First-principles data

* bare amorphous Al2O3, reaction Al* + SiF4(g) → [1 Si in Al's place, with 1 F adsorbed]* + AlF3(g) at a top Al atom (originally bonded to 3 O), 1.11 nm² cell: RPBE//r²SCAN+rVV10 (remark: not checked against measurements; one patch of a glass that a learned potential made) conversion-step reaction energy (negative = exothermic) -0.46 eV